DFT results

## α-cristobalite SiO2(101) with 4.9 single silanols per nm², etch step (*O)2SiF2 + HCl(g) + NH3(g) → (*O)SiClF2 + *OH + NH3(g) (HCl breaking the Si-O back bond, with NH3 as the proton's relay; once the site has reacted with 1 HF), 1.63 nm² cell
HSE06-D3(BJ)//r2SCAN+rVV10 results
remark: r2SCAN+rVV10 missed its lab check on barriers; a higher saddle may lie on the way; the saddle covers only a later part of the step
transition-state energy (relative to the separated reactants): -0.45 eV

## amorphous HfO2 network, reaction Hf-O + H2S → Hf-SH + H-O of one molecule with one Hf-O bond, lowest found in a search over such bonds
r2SCAN+rVV10 results
remark: barely checked against measurements; a learned potential made the glass; probably about 0.2 eV too low, to judge by coupled cluster on molecules; the search is unsure in glasses with a metal; the molecule may have easier ways to react; the attacked bond doesn't fully break; a higher saddle may lie on the way
transition-state energy (relative to the free gas and the empty glass): 1.21 eV

## amorphous Hf2Si2O5N2 network, reaction Si-N + H2 → Si-H + H-N of one molecule with one Si-N bond, at one 1.68 Å bond picked as typical, with the attacked Si bonded to 2 O and 2 N, and the leaving N to 2 Si and 1 Hf at angles of 126° and 134° to the bond
PBE0-D3(BJ) on r2SCAN+rVV10 geometries results
remark: barely checked against measurements; a learned potential made the glass; probably about 0.2 eV too low, to judge by coupled cluster on molecules; the search is unsure in glasses with a metal; the attacked bond doesn't fully break; a higher saddle may lie on the way
transition-state energy (relative to the free gas and the empty glass): 2.68 eV
activation barrier (from the molecule's lowest state beside the bond): 1.84 eV

## amorphous Nb2O5 network, reaction Nb-O + NH3 → Nb-NH2 + H-O of one molecule with one Nb-O bond, lowest found in a search over such bonds
rev-vdW-DF2 on r2SCAN+rVV10 geometries results
remark: barely checked against measurements; a learned potential made the glass; probably about 0.2 eV too low, to judge by coupled cluster on molecules; the search is unsure in glasses with a metal
transition-state energy (relative to the free gas and the empty glass): -0.08 eV

## amorphous GeSe2 network, reaction Ge-Se + H2S → Ge-SH + H-Se of one molecule with one Ge-Se bond, at one 2.38 Å bond picked for a low product, with the attacked Ge bonded to 4 Se, and the leaving Se to 2 Ge at an angle of 81° to the bond
r2SCAN+rVV10 results
remark: barely checked against measurements; a learned potential made the glass; probably about 0.2 eV too low, to judge by coupled cluster on molecules
transition-state energy (relative to the free gas and the empty glass): 0.84 eV
activation barrier (from the molecule's lowest state beside the bond): 1.26 eV

## amorphous GeSe network, reaction Ge-Se + HCl → Ge-Cl + H-Se of one molecule with one Ge-Se bond, at one 2.41 Å bond picked for a low transition state, with the attacked Ge bonded to 1 Se and 3 Ge, and the leaving Se to 2 Ge at an angle of 113° to the bond
PBE0-D3(BJ) on r2SCAN+rVV10 geometries results
remark: barely checked against measurements; a learned potential made the glass; probably about 0.2 eV too low, to judge by coupled cluster on molecules; the attacked bond doesn't fully break
transition-state energy (relative to the free gas and the empty glass): 0.30 eV
activation barrier (from the molecule's lowest state beside the bond): 0.91 eV

## hydrogenated amorphous silicon, with 10% H (modelled as H12Si108), reaction Si-H + H2S → Si-SH + H2 of one molecule with one Si-H bond, lowest found in a search over such bonds
rev-vdW-DF2 on r2SCAN+rVV10 geometries results
remark: barely checked against measurements; a learned potential made the glass; some cells of the glass have a lower form; probably about 0.2 eV too low, to judge by coupled cluster on molecules; a higher saddle may lie on the way; the gap nearly closes, so one determinant may be unreliable
transition-state energy (relative to the free gas and the empty glass): 0.35 eV

## H-free amorphous silicon oxycarbide with 9 at.% C (Si42C10O64 model), reaction Si-O + CH3OH → Si-OCH3 + H-O of one molecule with one Si-O bond, at one 1.66 Å bond picked as typical, with the attacked Si bonded to 3 O and 1 C, and the leaving O to 2 Si at an angle of 129° to the bond
r2SCAN on r2SCAN+rVV10 geometries results
remark: barely checked against measurements; the glass is a bond-switching model; probably about 0.2 eV too low, to judge by coupled cluster on molecules
transition-state energy (relative to the free gas and the empty glass): 2.11 eV
activation barrier (from the molecule's lowest state beside the bond): 2.38 eV

## amorphous InGaZnO4 network, reaction Ga-O + NH3 → Ga-NH2 + H-O of one molecule with one Ga-O bond, at one 1.91 Å bond picked for a low transition state, with the attacked Ga bonded to 5 O, and the leaving O to 2 Ga and 1 In at angles of 104° and 105° to the bond
PBE0-D3(BJ) on r2SCAN+rVV10 geometries results
remark: barely checked against measurements; a learned potential made the glass; other bonds change too; probably about 0.2 eV too low, to judge by coupled cluster on molecules; the search is unsure in glasses with a metal
transition-state energy (relative to the free gas and the empty glass): 0.26 eV

## B/P co-doped amorphous silica (3 B and 2 P per 14 Si, Si28B6P4O75 supercell), reaction B-O + H2S → B-SH + H-O of one molecule with one B-O bond, at one 1.36 Å bond picked for a low product, with the attacked B bonded to 3 O, and the leaving O to 1 B and 1 Si at an angle of 149° to the bond
r2SCAN on r2SCAN+rVV10 geometries results
remark: barely checked against measurements; the glass is a bond-switching model; probably about 0.2 eV too low, to judge by coupled cluster on molecules
transition-state energy (relative to the free gas and the empty glass): 1.79 eV
activation barrier (from the molecule's lowest state beside the bond): 1.79 eV

## amorphous Ta2O5 network, reaction Ta-O + HBr → Ta-Br + H-O of one molecule with one Ta-O bond, lowest found in a search over such bonds
rev-vdW-DF2 on r2SCAN+rVV10 geometries results
remark: barely checked against measurements; a learned potential made the glass; probably about 0.2 eV too low, to judge by coupled cluster on molecules; the search is unsure in glasses with a metal; the molecule may have easier ways to react; the attacked bond doesn't fully break
transition-state energy (relative to the free gas and the empty glass): 0.74 eV

## silicon-rich amorphous SiN:H network in which H makes up 13% of the atoms (Si52N56H16 cell), reaction Si-H + HCl → Si-Cl + H2 of one molecule with one Si-H bond, at one 1.48 Å bond picked as typical, with the attacked Si bonded to 1 H and 3 N, and the leaving H to 1 Si
r2SCAN on r2SCAN+rVV10 geometries results
remark: barely checked against measurements; the glass is a bond-switching model; probably about 0.2 eV too low, to judge by coupled cluster on molecules
transition-state energy (relative to the free gas and the empty glass): 1.62 eV
activation barrier (from the molecule's lowest state beside the bond): 1.74 eV

## H-terminated Ge(110) with one H per top-layer Ge atom, etch step (*Ge)(*GeH)2GeI + I(g) → (*GeH)2GeI2 + *Ge• (I• breaking the Ge-Ge back bond), 1.36 nm² cell
RPBE//r2SCAN+rVV10 results
remark: r2SCAN+rVV10 missed its lab check on barriers; semilocal DFT tends to lower or remove radicals' barriers; without the halogen atom's spin-orbit coupling
transition-state energy (relative to the separated reactants): 0.14 eV

## amorphous As2Se3, reaction As-As + H2 → As-H + H-As of one molecule with one As-As bond, mean over 2 typical bonds
r2SCAN+rVV10 results
remark: barely checked against measurements; a learned potential made the glass; probably about 0.2 eV too low, to judge by coupled cluster on molecules; many such bonds gave no path
transition-state energy (relative to the free gas and the empty glass): 1.86 eV
activation barrier (from the molecule's lowest state beside the bond): 1.74 eV

## amorphous HfSiO4 network, reaction Si-O + NH3 → Si-NH2 + H-O of one molecule with one Si-O bond, at one 1.59 Å bond picked for a low transition state, with the attacked Si bonded to 4 O, and the leaving O to 1 Si and 1 Hf at an angle of 117° to the bond
r2SCAN on r2SCAN+rVV10 geometries results
remark: barely checked against measurements; a learned potential made the glass; other bonds change too; probably about 0.2 eV too low, to judge by coupled cluster on molecules; the search is unsure in glasses with a metal; the attacked bond doesn't fully break
transition-state energy (relative to the free gas and the empty glass): 0.21 eV

## amorphous SrTiO3 network, reaction Sr-O + H2 → Sr-H + H-O of one molecule with one Sr-O bond, mean over 3 typical bonds
r2SCAN on r2SCAN+rVV10 geometries results
remark: barely checked against measurements; a learned potential made the glass; probably about 0.2 eV too low, to judge by coupled cluster on molecules; the search is unsure in glasses with a metal; reducing the cations instead may be far more favourable; many such bonds gave no path; at some sites the attacked bond doesn't fully break
transition-state energy (relative to the free gas and the empty glass): 1.77 eV